We ran r²SCAN-L on Ca2PdAuP2 (Amm2) and found that its average volume per atom is 20 A^3/atom.
We ran HSE06 on Ca6Pd2SbAu3 (Immm, no. 71) and found that its calculated energy gap is 0.0 eV.
We ran HSE06 on Ca3Se2Te (P-3m1, no. 164) and found that its calculated energy gap is 2.4 eV.
When Mg6Tl2N (Fm-3m) is calculated with rev-vdW-DF2, the electronic DOS in a window of about ±0.2 eV centered on the Fermi energy is 0.431 states/eV per atom.